Calculations on the aqueous [In(C6H5O2)(H2O)5]²⁺ ion (octahedral, singlet, ligand bound by 1 phenolic O, protonated at phenolic O; ligand, in any protonation state: catecholate) with ωB97M-V/SMD//B3LYP-D4 with no outer waters yield a Wiberg bond order from In to the ligand's phenolic O of 0.50, a minimum indium–water Wiberg bond index of 0.30 and a largest In–O(water) Wiberg bond index of 0.31.